Within GGA-PBEsol, polar o-ZrO2 co-doped on the cation sublattice with Al (12.5%) and Ta (12.5%) (stress-free boundary conditions, one quasirandom Zr24Al4Ta4O64 simulation cell, whole-cell polarization switching that swaps polar and spacer layers) (remark: the same calculation in r2SCAN+rVV10 missed its lab check; real films switch at far lower fields) is found to have an ideal coercive field from the steepest point of the switching energy profile, forward of 5.8 MV/cm and an intrinsic E_c from the steepest slope of the path (backward) of 5.7 MV/cm. the reaction Ti(CH3)Cl3* + SiH3* → Ti(CH3)Cl2* + SiH3Cl* on Si-terminated C54-TiSi2(111) was studied in harmonic transition-state theory on RPBE//rev-vdW-DF2, where its lg(k_f/s⁻¹) at 200 °C, site-normalised, unit coverages equals -1.8, its lg(k_f/s⁻¹) at 300 °C, site-normalised, unit coverages equals 0.8 and its lg(k_f/s⁻¹) at 400 °C, site-normalised, unit coverages equals 2.6. An O atom (bonded to 3 In; to 4 In without the defect; 3.94 Å from the defect) at interstitial H (charge -1; as a hydroxyl; nearest metals In at 2.7 Å, In at 2.7 Å, Ga at 2.9 Å, In at 3.0 Å and In at 3.0 Å) in a-In-Ga-O (cation ratio In:Ga = 1:1) was studied in r2SCAN meta-GGA (remark: not checked against measurements; a learned potential made the glass; metals trap two of the electrons, and in HSE06 such forms are almost never as stable as charge +1; without the cell's charged background, about 0.2 eV higher per unit of positive charge; with the core hole its sign may differ), where its O 1s binding energy shift in the initial-state approximation, relative to the O mean in the pristine film equals -0.50 eV and its defect-induced initial-state shift in the O 1s binding energy of the same atom equals -1.24 eV. An In atom (with a share of the trapped electrons; neighbours O at 2.13, 2.16, 2.16 and 2.20 Å; nearest metal In at 2.84 Å; 1.89 Å from the defect) at an O vacancy holding one H (charge -1; as H on metal; the missing O was bonded to 3 In; nearest metals In at 1.6 Å, In at 1.9 Å, In at 2.1 Å, Zn at 3.0 Å and Zn at 3.3 Å) in a-InGaZnO4 (low density, 4.75 g/cc) was studied in r2SCAN meta-GGA (remark: a learned potential made the glass; it may ionize in a larger cell; metals trap two of the electrons, and in HSE06 such forms are almost never as stable as charge +1), where its Δn_s in the atomic sphere relative to the same atom without the defect equals 0.08. Within a mean-field microkinetic model on RPBE//rev-vdW-DF2 (worse than guessing on published processes), Rh-on-Rh(111) thermal ALD with Rh[MeC(NMe)2](CO)2 and SiH4 half-cycles (doses: 10 Pa for 2 s then 100 Pa for 10 s, with 5 s purges, Me-amd: N,N'-dimethylacetamidinate) (remark: this model missed its lab check; the model has no sink for the precursor's carbon, so any that stays limits growth; self-limited growth, with solid Si favoured; growth that counts as self-limited may still rise with the dose) is found to have a net growth per cycle of rhodium at a deposition temperature of 200 °C of 6.2 atoms/nm², a net growth per cycle of rhodium at a deposition temperature of 300 °C of 2.6 atoms/nm² and a net growth per cycle of rhodium at a deposition temperature of 400 °C of 3.4 atoms/nm². The reaction O-H* + Hf(MeCp)2Me(OMe) → O-Hf(MeCp)Me(OMe)* + MeCpH (first ligand exchange) on hydroxylated monoclinic HfO2(-111) with 2.3 terminal and 2.3 bridging OH/nm² (lateral cell area of 1.31 nm²) was studied in ωB97M-V//r²SCAN+rVV10 (remark: not checked against measurements), where its adsorption energy before reaction (negative if bound) equals -1.68 eV, its reaction energy from separated reactants to separated products equals -1.75 eV, its reaction energy from separated reactants to separated products, best site found equals -2.29 eV, its reaction energy from separated reactants to adsorbed products, before desorption equals -2.33 eV and its energy cost of desorbing the gaseous product from the surface equals 0.58 eV. Within harmonic transition-state theory on optB88-vdW//rev-vdW-DF2, the surface step Mo(CO)(ads) → Mo(ads) + CO(ads) on tetragonal-phase MoSi2(112) with Si termination (remark: the same calculation in rev-vdW-DF2 missed its lab check on barriers) is found to have a log10 k_f(200 °C) in s⁻¹ of -0.5, a log10 k_f(300 °C) in s⁻¹ of 1.7, a log10 k_f(400 °C) in s⁻¹ of 3.2 and a 300 °C reverse rate constant per site at unit coverages, log10(k/s⁻¹) of 12.7. a 5-layer stack of WSe2 in AbA BcB CaC BcB CaC stacking (site order: bottom to top, uppercase = anion) was studied in HSE06 on r²SCAN+rVV10 geometries (remark: not checked against measurements), where its calculated bandgap energy equals 1.6 eV.